First-principles data

InGaAl2N4 (R-3m), at 20 GPa
functional: r2SCAN meta-GGA
remark: without LO-TO splitting
highest optical phonon frequency at Γ: 815 cm-1

CrCl3 (R-3c), on the lattice of MoCl3
functional: MACE-MPA-0 (machine-learned potential)
remark: without LO-TO splitting
highest optical phonon frequency at Γ: 285 cm-1